First-principles data

* Cs$_3$Sb$_2$Te$_3$ (space group R3): HSE06 computed least direct gap 2.18 eV
* CdCsF₃ (space group Pm3̄m): HSEsol volume 17.5 Å³ per atom
* KSrSb (space group P4/nmm): PBE density 3.08 g/cm³, energy above competing phases -4 meV/atom, cohesive energy 2.49 eV/atom
* Cs$_3$Pd$_2$P$_4$ (space group Amm2): r2SCAN density 3.76 g/cm³, energy above competing phases 101 meV/atom, cohesive energy 3.17 eV/atom, states at Fermi level 0.62 per eV per atom
* LiBa3Rh (space group P63/mmc): r2SCAN+rVV10, Reuss's bound at 300 K Reuss bulk modulus at 300 K by r2SCAN 10 GPa
* CaFe$_2$AsN (space group Cmcm): PBEsol volume 12.9 Å³ per atom
* MgCuSb (space group Pnma): r2SCAN formation energy -0.25 eV per atom
* Cr$_4$SiB$_4$ (space group Immm): PBE volume 8.7 Å³ per atom
* Ba$_2$CaAl$_3$Ge$_3$ (space group P6$_3$/mmc): r2SCAN magnetic moment 0.00 μB per atom
* Ca$_4$LaSbTe$_4$ (space group Immm): PBEsol computed band gap 0.26 eV
* Tl$_2$WO$_4$ (space group P$\bar{3}$m1): r2SCAN+rVV10 formation energy -1.75 eV per atom; vs expt.: Tl2WO4 (phase not stated): formation enthalpy = -1.716 eV/atom (298 K)
* SiS$_2$ (space group P4$_1$2$_1$2): HSE06 computed band gap 3.10 eV
* GeSi$_2$P$_4$ (space group I$\bar{4}$): r2SCAN shear modulus 53.1 GPa, Young's modulus 126 GPa
* LiB$_3$ (space group P4/mbm): PBE bulk modulus 113 GPa
* LiYRh$_4$B$_4$ (space group F222): r2SCAN formation energy -0.61 eV per atom
* Tl$_2$NiSbO$_5$ (space group P1): r2SCAN volume 15.8 Å³ per atom